Calculated properties

With HSE06 on r2SCAN geometries, we obtain for an O atom (bonded to 3 In and 1 Ga at 1.82 to 2.56 Å) in a-InGaZnO$_4$ obtained at a quenching rate of 270 K ps⁻¹ (sample 3, generated by quenching, no defect introduced) (remark: such values missed their lab check; a learned potential made the glass) a ¹⁷O quadrupolar coupling constant C_Q of -4.83 MHz.
With HSE06 on r2SCAN geometries, we obtain for an O atom (bonded to 2 In and 2 Zn; 3.85 Å from the defect) at an O vacancy (charge +2; the missing O was bonded to 3 In and 2 Zn; nearest metals In at 2.0 Å, In at 2.4 Å, Zn at 2.5 Å, Zn at 2.7 Å and In at 2.7 Å) in amorphous In-Zn mixed oxide with a molar In-to-Zn ratio of 1:1 (remark: such values missed their lab check; a learned potential made the glass) a ¹⁷O quadrupolar coupling constant C_Q of 3.34 MHz.
With DFT (r2SCAN), we obtain for an O atom (bonded to 2 In and 2 Zn; 3.37 Å from the defect) at interstitial H (charge -1; as H on metal; nearest metals Ga at 1.8 Å, In at 2.1 Å, Zn at 2.6 Å, Zn at 2.7 Å and In at 3.0 Å) in amorphous 2:1:1 indium-gallium-zinc oxide (remark: such values missed their lab check; a learned potential made the glass; usually not the lowest form at this charge) a ¹⁷O quadrupolar coupling constant C_Q of 2.26 MHz and an asymmetry parameter of the nuclear quadrupole interaction of 0.71.